Calculated properties

| formula | case | functional | remark | result |
|---|---|---|---|---|
| bond-cleaving attack of HF, accompanied by H3PO4, on the Si–N bond of the Si3N4 cluster model Si(NH2)(OH)2-NHSiH3 in water | 3 further explicit waters, etchant at 1 mol/L, its parts already together, associative path | ωB97M-V/SMD//B3LYP-D4 | this method missed its lab check | electronic energy change on forming the reactant complex from the isolated reactants -80.8 kJ mol⁻¹; electronic energy of transition state 1 (silicon–oxygen bond formation) referenced to the infinitely separated reactants -56.7 kJ mol⁻¹; first-intermediate (adduct) electronic energy relative to the free reactants -105.0 kJ mol⁻¹; electronic energy of the second saddle point (H transfer) relative to the separated-reactant asymptote -72.6 kJ mol⁻¹; electronic energy ΔE of intermediate 2 (adduct) referenced to the free reactants -115.4 kJ mol⁻¹; apparent electronic barrier of the third transition state from the separated reactants, Si-F forms and H transfer -76.0 kJ mol⁻¹ |
| In–N bond scission in In(NH2)2(NH3)-NHIn(NH2)2(NH3), a molecular model of InN, via acidic hydrolysis with H3O⁺ in water | 3 further explicit waters, etchant at 1 mol/L, hydrolysis | ωB97M-V/SMD//B3LYP-D4 | this method missed its lab check; includes the metal's uptake of water; the metal may hold too few waters; forms with a further bridge, which can be much lower, were left out | electronic energy change on forming the reactant complex from the isolated reactants -433.1 kJ mol⁻¹; classical barrier height for In–N bond rupture relative to separated reactants -357.8 kJ mol⁻¹; E_elec(PC) rel. to isolated reactants -388.6 kJ mol⁻¹ |